Simulation summary

We ran r2SCAN on Rh5Zn2GaB2 in P4/mbm and found that its field gradient Vzz (Zn) is -1.59 ×10²¹ V/m², its field gradient's asymmetry (Zn) is 0.62, its quadrupole coupling size (Zn) is 4.68 MHz, its highest NQR line (Zn) is 1.32 MHz, its field gradient Vzz (Ga) is 2.70 ×10²¹ V/m² and its field gradient's asymmetry (Ga) is 0.00.
We ran r2SCAN+U on BaCo(PO4)2 in R-3 and found that its field gradient Vzz (Ba) is 14.4 ×10²¹ V/m², its field gradient's asymmetry (Ba) is 0.00, its quadrupole coupling size (Ba) is 82.0 MHz, its highest NQR line (Ba) is 41.0 MHz, its field gradient Vzz (Co) is 12.2 ×10²¹ V/m² and its field gradient's asymmetry (Co) is 0.00.
When BaMnSi2S6 in C2/c is calculated with r2SCAN, the field gradient Vzz (Ba) is 9.25 ×10²¹ V/m², the field gradient's asymmetry (Ba) is 0.29, the quadrupole coupling size (Ba) is 52.8 MHz, the highest NQR line (Ba) is 26.8 MHz, the field gradient Vzz (Mn) is -2.55 ×10²¹ V/m² and the field gradient's asymmetry (Mn) is 0.12.
We ran r2SCAN on Ce2Ac2O7 in Fd-3m and found that its field gradient Vzz (Ce) is 28.6 ×10²¹ V/m², its field gradient's asymmetry (Ce) is 0.00, its field gradient Vzz (Ac) is -28.6 ×10²¹ V/m² and its field gradient's asymmetry (Ac) is 0.00.